| Crystal | Symmetry | Functional | Remark | Enthalpy of formation [eV atom⁻¹] |
|---|---|---|---|---|
| tetragonal Ag2Tl2SeS | I-4m2 | MACE-MPA-0 (machine-learned potential) | - | -0.23 |
| Co6HfTiNbSi6 | Fmm2 | hybrid DFT (HSE06) | - | -0.49 |
| monoclinic GaB3NP3 | Pm | DFT (PBEsol) | - | -0.10 |
| tetragonal AlMo2Ti3 | P4/mmm | DFT-LDA | doubtful: it includes the strain energy of another functional's geometry | -0.24 |
| trigonal Hg2Pb4S5Se | P3m1 | DFT (r2SCAN) | - | -0.37 |
| tetragonal PbSiP2 | I-42d | DFT-LDA | doubtful: it includes the strain energy of another functional's geometry | 0.00 |
| tetragonal Pb4Au3CuLa2 | P-4m2 | PET-MAD-S 1.6 (machine-learned potential) | - | -0.38 |
| hexagonal ZrWTa2Se8 | P-6m2 | r²SCAN+D3(BJ) | - | -0.92 |
| trigonal Cd3BeMg2Se6 | P3m1 | hybrid DFT (HSE06) | - | -0.94 |
| monoclinic TiCaCl5 | C2/c | r²SCAN+D3(BJ) | - | -2.26 |
| monoclinic Ca5BaO6 | C2/m | DFT (r2SCAN) | - | -3.10 |
| monoclinic NiCo | C2/m | SCAN | doubtful: it includes the strain energy of another functional's geometry | -0.01 |
| tetragonal CoPt7 | I4/mmm | SevenNet-l3i5 (machine-learned potential) | not the ground state | -0.04 |
| monoclinic C5H10N2S2 | C2/c | DFT (PBEsol) | doubtful: it includes the strain energy of another functional's geometry | -0.10 |
| trigonal In4Cu3Ni5 | P3m1 | DFT-LDA | doubtful: it includes the strain energy of another functional's geometry | 0.01 |
| orthorhombic AlNiRhMn | Pmmm | DFT-LDA | - | -0.40 |